First-principles data

When the (100) surface of CdHgS2 (space group P-4m2) (10.4 Å film) is calculated with HISS, the valence band maximum below the vacuum level is 6.59 eV.
We ran MS-PBEl on a (010) slab of Co2P2O7 (space group P21/c) (14.5 Å thick) (remark: not the ground state) and found that its valence band maximum below the vacuum level is 6.33 eV.
When a (001) slab of GaKSe2 (space group C2/c) (21.4 Å thick) is calculated with SCAN+rVV10, the valence band maximum below the vacuum level is 5.56 eV.
We ran DFT-HSE06 on the (100) surface of HfTiS4 (space group P21) (11.6 Å film) and found that its valence band maximum below the vacuum level is 6.64 eV.